Calculations on MoB (I41/amd) with RPBE + Boltzmann transport (remark: the same calculation in r2SCAN missed its lab check) yield a ρ<sub>a</sub>(295 K), phonon-limited of 13.2 μΩ·cm, a ρ<sub>ph</sub> along the c axis at 295 K of 17.8 μΩ·cm and a ρ<sub>ph</sub>,avg at 295 K (average over directions) of 14.5 μΩ·cm.